| Crystal | Symmetry | System | Functional | Remark | Result |
|---|---|---|---|---|---|
| Ni6Nb2Ta5 | - | (10-11) slab, ca. 8 Å thick, in the ordered crystal's own setting | PBEsol | - | unit-cell parameter a 4.866 angstrom; cell length b 18.02 angstrom; avg. NN distance rNN 2.504 angstrom; thickness d from the bottommost to the topmost atom 7.540 angstrom |
| tetragonal GaIrZr4(100) | #97 | d_slab = 13.2 Å | r2SCAN+SOC | - | surface energy 2.04 J m-2 |
| NaAuI4O12 | P1 | W substituting for I (site 2 of 4), 1 in 8 | HSE06 | doubtful: two programs disagree under PBEsol | substitution energy -6.03 eV |
| orthorhombic Mo3Ti4HfSi8 | #25 | As_Si center (site 2 of 4), sublattice concentration 1/16 | r2SCAN | - | unit-cell parameter a 3.193 angstrom; cell length b 7.876 angstrom; lattice parameter c 9.646 angstrom; average bond length at the dopant site (12 nearest neighbors) 2.849 angstrom; relative change in volume per atom 0.981 % |
| rhombohedral Lu2CCl2 | #166 | freestanding sheet, 1 ML | r2SCAN+D3(BJ) | - | mh* (harmonic average over directions) 0.772 m_e |
| tetragonal AlZn2Cu | #139 | - | r2SCAN+D4 | - | density of electronic states g(E) within roughly 0.2 eV on either side of the Fermi level 0.303 states/eV per atom; mean magnitude of the group velocity on the Fermi surface 11.20 10⁵ m/s |
| monoclinic InAgSeO5 | #15 | V_Se⁰ center, supercell size: 32 atoms | r2SCAN | doubtful: two programs disagree under PBEsol | total magnetization of the cell 1.999 μ_B |
| tetragonal Pd2NpGe2(100) | #139 | d_slab = 4.1 Å | PBEsol+SOC | - | density of electronic states g(E) within roughly 0.2 eV on either side of the Fermi level 1.464 states/eV per atom; largest atomic spin magnetic moment 3.561 μ_B; largest magnitude of the atomic orbital moment μL 3.636 μ_B |
| TaPtCuZn | F-43m | Fe substituting for Pt, 1 in 8 | BEEF-vdW | - | density of electronic states g(E) within roughly 0.4 eV on either side of the Fermi level 0.505 states/eV per atom |
| tetragonal ZnPd2Fe | #123 | - | SevenNet-l3i5 (machine-learned potential) | - | elastic stiffness constant C44 33.09 GPa; isotropic Poisson ratio (VRH) 0.394; isotropic aggregate VP 4.298 km/s; aggregate shear-wave velocity VS 1.800 km/s; elastic-constant Debye temperature TD 250.1 K |
| Ag4Pd2InSb | Immm | - | MS-PBEl | - | average volume per atom 17.9 Å3/atom |
| monoclinic ZnCdMgTe3(010) | #8 | d_slab = 6.7 Å | PBEsol | - | valence band maximum below the vacuum level 5.38 eV |
| hexagonal Sn6V6Y | #191 | In_Sn center (6-fold site), 5.56% In substitution | HSE06 | - | density of electronic states g(E) within roughly 0.4 eV on either side of the Fermi level 0.382 states/eV per atom |
| orthorhombic Co2IrCr(110) | #63 | d_slab = 8.8 Å | PBEsol | doubtful | density of electronic states g(E) within roughly 0.2 eV on either side of the Fermi level 1.214 states/eV per atom; spin polarization near the Fermi level -5.56 %; largest atomic spin magnetic moment 1.258 μ_B |
| cotunnite HfO2 | #62 | Cu_Hf center, 25% Cu substitution | r2SCAN | - | total magnetization of the cell 1 μ_B; largest atomic spin magnetic moment 0.522 μ_B |
| rhombohedral VTi2Zr2N5 | #166 | Sn_Zr center, sublattice concentration 1/8 | PBEsol | doubtful: the cells may differ in a second way, such as a distortion that only some of them made, so their differences needn't come from the stated change | substitution energy 6.33 eV |